WMoRe4C4 [P-6m2], (10-11) surface by DFT (r2SCAN) -> specific surface energy 3.67 J m-2
LaMnO$_{6}$SbSr [Pc], (111) surface by r2SCAN+U -> specific surface energy 1.26 J m-2
Cs3GeTeS3 [C2/m], (110) surface by DFT (r2SCAN) -> specific surface energy 0.15 J m-2
cadmium selenate [Cmcm], (111) surface by r2SCAN+rVV10 -> specific surface energy 0.64 J m-2
RbBF4 [Pnma], (001) surface by DFT (r2SCAN) -> specific surface energy 0.15 J m-2
BiMgNaSrTe [P4/nmm], (111) surface by r2SCAN+rVV10 -> specific surface energy 0.57 J m-2
Bi2Mg10Te7 [P21], (10-2) surface by r2SCAN+rVV10 -> specific surface energy 0.44 J m-2
Lu$_{2}$OsReRu$_{8}$Sn$_{5}$Ta$_{3}$ [P1], (010) surface by DFT (r2SCAN) -> specific surface energy 2.16 J m-2
Bi$_{2}$Mg$_{8}$Te$_{5}$ [C2], (310) surface by r2SCAN+rVV10 -> specific surface energy 0.51 J m-2
LuN$_{3}$Re [Pnma], (110) surface by DFT (r2SCAN) -> specific surface energy 1.36 J m-2
ScFeGa3 [Pm-3m], (100) surface by DFT (r2SCAN) -> specific surface energy 1.45 J m-2
double perovskite Ba$_{2}$CaIrO$_{6}$, (331) surface by DFT (r2SCAN) -> specific surface energy 1.19 J m-2
CCaN$_{2}$Zr$_{2}$ [P$\bar{3}$m1], (01$\bar{1}$3) surface by DFT (r2SCAN) -> specific surface energy 1.52 J m-2
FeLa$_{2}$MoO$_{6}$ [P2$_{1}$/c], (10$\bar{1}$) surface by DFT (r2SCAN) (remark: may be polar) -> specific surface energy 1.29 J m-2
In$_{2}$Ni$_{9}$V [P4/mmm], (112) surface by DFT (r2SCAN) -> specific surface energy 1.84 J m-2
As$_{2}$Be$_{2}$Mn$_{2}$Te$_{10}$Zn$_{9}$ [P4$_{2}$/nmc], (100) surface by r2SCAN+rVV10 -> specific surface energy 0.54 J m-2
Co$_{2}$Mg$_{3}$Ru [P$\bar{3}$m1], (0001) surface by DFT (r2SCAN) -> specific surface energy 1.06 J m-2
B$_{22}$Ir$_{2}$Os$_{3}$V$_{9}$ [P$\bar{6}$m2], (10$\bar{1}$0) surface by DFT (r2SCAN) -> specific surface energy 3.46 J m-2
O$_{6}$TcTi$_{2}$ [P2/m], (100) surface by DFT (r2SCAN) -> specific surface energy 1.07 J m-2
Co$_{3}$Mn [P6$_{3}$/mmc], (11$\bar{2}$0) surface by DFT (r2SCAN) (remark: perhaps lowered by a distortion) -> specific surface energy 1.27 J m-2
Ba$_{3}$O$_{9}$Sc$_{4}$ [R$\bar{3}$], (10$\bar{1}$7) surface by DFT (r2SCAN) -> specific surface energy 1.12 J m-2
Fe$_{2}$GeO$_{5}$ [Ima2], (110) surface by DFT (r2SCAN) -> specific surface energy 1.05 J m-2
MnV4Te4 [Cm], (30-2) surface by r2SCAN+rVV10 -> specific surface energy 0.59 J m-2
AsFeGe$_{3}$Ni$_{3}$ [Pm], (111) surface by DFT (r2SCAN) -> specific surface energy 1.30 J m-2
MoNaO$_{2}$ [R$\bar{3}$m], (10$\bar{1}$4) surface by DFT (r2SCAN) -> specific surface energy 0.25 J m-2
AlO$_{2}$Pt$_{3}$ [P3m1], (0001) surface by DFT (r2SCAN) -> specific surface energy 1.44 J m-2
O$_{6}$Ru$_{2}$Sr [P$\bar{3}$1m], (0001) surface by DFT (r2SCAN) -> specific surface energy 0.87 J m-2
Hf8N7 [P-3m1], (10-11) surface by DFT (r2SCAN) -> specific surface energy 2.36 J m-2
B2 TcTi, (211) surface by DFT (r2SCAN) -> specific surface energy 2.84 J m-2
In$_{2}$SnTe [I$\bar{4}$2d], (211) surface by r2SCAN+rVV10 -> specific surface energy 0.51 J m-2
calcium orthosilicate [P$\bar{4}$2m], (101) surface by DFT (r2SCAN) -> specific surface energy 0.58 J m-2
H$_{30}$Li$_{6}$Mn$_{5}$Nb$_{4}$ [I4], (211) surface by DFT (r2SCAN) -> specific surface energy 0.65 J m-2